indium aluminum nitride In2AlN3 (space group P-3m1, No. 164), -2.4% biaxial strain parallel to (0001), zero out-of-plane strain
functional: CHGNet 0.3.0 (machine-learned potential)
E_strained − E_unstrained: 19.62 meV/atom
average in-plane normal stress (+ tensile, − compressive): -12.40 GPa

ZnFeP2O7 (space group P1, No. 1)
functional: SevenNet-l3i5 (machine-learned potential)
B0: 69 GPa

V-Ir-Zn compound VIr2Zn (space group P4/mmm, No. 123), +1% isotropic strain within the (001) plane
functional: HSE06
remark: without LO-TO splitting
highest-frequency Γ mode without LO–TO splitting: 299 cm⁻¹

Na3HF2 (space group Immm, No. 71)
functional: SevenNet-0 (machine-learned potential)
B0: 32 GPa

LaAlPAs (space group R3m, No. 160), same cell size and shape as TlAlPAs
functional: HSE06
calculated Eg: 1.59 eV

HfAu4Ag (space group C2/m)
functional: vdW-DF2
calculated Eg: 0.00 eV

Zn2SiO4 (space group I-42m, No. 121)
functional: LMBJ
directionally averaged hole effective mass (harmonic mean): 2.232 m0

titanium tin platinum sulfide TiSnPtS6 (space group R3, No. 146), +2.4% isotropic strain within the (0001) plane
functional: HSE06+D3(BJ)
minimum optical phonon frequency ω_min at the Γ point (imaginary modes negative): 42.55 cm⁻¹

ordered Sr0.5Ca0.5Si2 (space group I-4m2, No. 119)
functional: GGA-PBEsol
volume per atom: 21.0 A^3/atom

ScZn3 (space group P63/mmc)
functional: MS2
calculated Eg: 0.00 eV

MgCd5S3Se3 (space group P3m1)
functional: HSE06
electron effective mass m*: 0.16 m0

TaTi2SiC4 (space group P3m1, No. 156), at 4.5 GPa
functional: HSE06
minimum optical phonon frequency ω_min at the Γ point (imaginary modes negative): 93.57 cm⁻¹